Compound  System  Theory  Remark  Result
amorphous Ga-Zn oxide (Ga:Zn = 1:1)  Zn atom (bonded to 4 O; to 5 O without the defect; 2.20 Å from the defect) at an O vacancy (charge 0; the missing O was bonded to 1 Ga and 2 Zn; nearest metals Ga at 1.4 Å, Zn at 1.6 Å, Zn at 2.2 Å, Ga at 3.1 Å and Ga at 3.5 Å)  r²SCAN  such values missed their lab check; a learned potential made the glass  ⁶⁷Zn quadrupole coupling constant (C_Q) -25.4 MHz; electric-field-gradient (EFG) asymmetry η 0.69
a-InGaZnO₄ (cooling rate 270 K/ps)  Zn atom (bonded to 4 O at 1.90 to 2.01 Å) (the higher in coupling of 2 such), quenched, defect-free, sample ID 5  r²SCAN  such values missed their lab check; a learned potential made the glass  ⁶⁷Zn quadrupole coupling constant (C_Q) 19.5 MHz; electric-field-gradient (EFG) asymmetry η 0.36
amorphous indium gallium zinc oxide with an atomic ratio of In:Ga:Zn = 4:1:1  Zn atom (bonded to 4 O; 3.80 Å from the defect) at an O vacancy holding one H (charge -1; as H on metal; the missing O was bonded to 3 In and 1 Ga; nearest metals In at 2.2 Å, In at 2.2 Å, Ga at 2.6 Å, In at 2.9 Å and In at 3.0 Å)  r²SCAN  such values missed their lab check; a learned potential made the glass; metals trap two of the electrons, and in HSE06 such forms are almost never as stable as charge +1; includes a lasting rearrangement of the glass  ⁶⁷Zn quadrupole coupling constant (C_Q) 29.0 MHz; electric-field-gradient (EFG) asymmetry η 0.41
amorphous indium gallium zinc oxide with an atomic ratio of In:Ga:Zn = 1:3:2  Zn atom (bonded to 2 O and 1 H; to 3 O without the defect; 1.51 Å from the defect) at an O vacancy holding one H (charge -1; as H on metal; the missing O was bonded to 1 In, 1 Ga and 1 Zn; nearest metals Zn at 1.5 Å, Ga at 1.6 Å, In at 2.4 Å, Ga at 3.1 Å and Zn at 3.3 Å)  LAK on r2SCAN geometries  such values missed their lab check; a learned potential made the glass; the structure isn't a minimum in HSE06; metals trap two of the electrons, and in HSE06 such forms are almost never as stable as charge +1; the sign means little, as η is near 1  ⁶⁷Zn quadrupole coupling constant (C_Q) -17.6 MHz